First-principles data

(100) Ag2 Ga1 Si1 Sr1 surface (I4mm, No. 107), 4.4 Å thick film by HISS (remark: doubtful) → near-Fermi-level density of states (DOS, window half-width ≈ 0.2 eV) 0.324 states/eV per atom
V2RhPd2 (I4/mmm) by vdW-DF3-opt1 → near-Fermi-level density of states (DOS, window half-width ≈ 0.2 eV) 0.762 states/eV per atom